First-principles data

r2SCAN+rVV10 run on Ag3SbCl8 (C222, orthorhombic) finished: energy above hull = 64 meV/atom, cohesive energy = 2.65 eV/atom, density = 3.84 g/cm³, formation energy with spin-orbit coupling = -0.746 eV/atom
DFT (r2SCAN) run on SrGa2Si2 (I4/mmm) finished: states at the Fermi level = 0.30 per eV per atom
DFT (r2SCAN) run on CrTa2B2 (P4/mbm, tetragonal) finished: shear modulus = 223 GPa, Young's modulus = 535 GPa, Poisson ratio = 0.20, density = 12.8 g/cm³, hydrostatic bulk modulus = 296 GPa, universal anisotropy index = 0.07
DFT (r2SCAN) run on RuNb2Si2 (P4/mbm, tetragonal) finished: states at the Fermi level per eV per atom of its element (Nb 4d) = 0.35, states at the Fermi level per eV per atom of its element (Ru 4d) = 0.12, states at the Fermi level per eV per atom of its element (Si 3p) = 0.019